superlattice of alternating (111) layers of rock-salt MgO and BeO, period of 5 + 1 cation planes, relaxed to zero stress
functional: r2SCAN+rVV10
remark: not checked against measurements
energy with respect to 0.833 rock-salt MgO + 0.167 wurtzite BeO: 148.1 meV per formula unit